Calculated properties

Calculations on a P atom (bonded to 3 O and C) of intact adsorbed BuPO3H2 on Al₂O₃ (amorphous, 7.2 surface OH per nm²) (adsorbate coverage of 0.45 per nm²) with r²SCAN+rVV10 (remark: one small patch, and a learned potential made the glass; the surface is metastable, as it has a lower form) yield a minimum bond distance r_min(P–O) of 1.51 Å, a max. P-O bond distance of 1.59 Å, a P–C bond length of 1.78 Å and a z coordinate relative to the highest non-hydrogen atom of the slab without adsorbate of 0.8 Å.